Simulation summary

We ran r2SCAN+rVV10 on Cd4HgS5 (space group Imm2) (+3% biaxial strain in the (001) plane, other dimensions held) and found that its electron band mass is 0.11 m_0.
When NbIrS (space group Pmn21, no. 31) is calculated with r²SCAN, the electron band mass is 0.60 m_0.
We ran mBJ on InSc3N4 (space group Pm-3m, no. 221) ((001)-plane biaxial strain: -1.6%) (remark: doubtful: the result may have an error that comes from the set-up or the analysis) and found that its electron band mass is 0.44 m_0.
When magnesium zirconate (MgZrO3) (space group P4mm, no. 99) is calculated with PBE+D3(BJ), the electron band mass is 0.46 m_0.
When Zn3MgSe4 (space group P3m1, no. 156) is calculated with PBEsol, the electron band mass is 0.11 m_0.
We ran r²SCAN on Zr3HfO8 (space group C222, no. 21) ((100)-plane biaxial strain: +1.5%) and found that its electron band mass is 0.66 m_0.
We ran GLLB-SC on Sn3SiO8 (space group P2/m, no. 10) and found that its electron band mass is 0.29 m_0.
When Zn5CdO6 (space group Pmm2, no. 25) ((001)-plane biaxial strain: +0.8%) is calculated with PBE, the electron band mass is 0.08 m_0.
We ran r²SCAN on Pb4SSe2Te (space group Pmm2, no. 25) and found that its electron band mass is 0.17 m_0.
When Sn4Pt3PdTi4 (space group P-43m, no. 215) (applied [110]–[001] shear of +6.75%) is calculated with PBEsol, the electron band mass is 1.66 m_0.
When LuHf2TaO8 (space group I-4) is calculated with r²SCAN, the electron band mass is 1.89 m_0.
When MoW3Te8 (space group P-6m2, no. 187) ((0001)-plane biaxial strain: +1.5%) is calculated with LDA, the electron band mass is 0.79 m_0.
We ran PBEsol on ZrCuLi2NaSe4 (space group P-42m, no. 111) and found that its electron band mass is 0.85 m_0.
When Ga2PAs (space group P-4m2, no. 115) ((100)-plane biaxial strain: +1%) is calculated with PBE, the electron band mass is 0.04 m_0.
We ran PBE on InSc2N3 (space group P-3m1, no. 164) and found that its electron band mass is 0.52 m_0.
When SnTiBa2O6 (space group Pmm2, no. 25) ((010)-plane biaxial strain: +1%) is calculated with PBEsol, the electron band mass is 0.38 m_0.
When LiPN2 (space group I-42d) (-1.5% biaxial strain in the (001) plane, other dimensions held) is calculated with optB88-vdW, the electron band mass is 0.44 m_0.
When MoWO4 (space group P-6m2, no. 187) is calculated with PBEsol, the electron band mass is 0.64 m_0.
We ran GLLB-SC on YBe2N2Cl (space group P-6m2, no. 187) ((0001)-plane biaxial strain: -1.6%) and found that its electron band mass is 1.09 m_0.
We ran r²SCAN on ThCu2N2 (space group P-3, no. 147) (under an applied pressure of 6 GPa) and found that its electron band mass is 5.11 m_0.
We ran r2SCAN+D3(BJ) on Sn2HfS5Se (space group P3m1, no. 156) and found that its electron band mass is 0.49 m_0.
We ran r²SCAN on Na3BN2 (space group P21/c, no. 14) ((100)-plane biaxial strain: +1.6%) and found that its electron band mass is 0.46 m_0.
We ran PBE on Al2InSb3 (space group P3m1, no. 156) and found that its electron band mass is 0.04 m_0.
When GaAlAs2 (space group Cm) is calculated with PBEsol, the electron band mass is 0.09 m_0.